Calculations on tetragonal Hf5Bi4 (I4/m, #87) (+1.6% (001) biaxial strain) with HSE06 hybrid DFT yield a volume of 26.7 Å³/atom.

With PET-MAD-S 1.6+D3(BJ) (machine-learned potential), we obtain for La2S2HF (P-6m2) a volume of 18.7 Å³/atom.

Calculations on tetragonal WIr2Ga (P4/mmm, #123) with vdW-DF-cx yield a volume of 14.5 Å³/atom.

Calculations on monoclinic La4PTe2O (P2/m, #10) with r2SCAN meta-GGA yield a volume of 27.9 Å³/atom.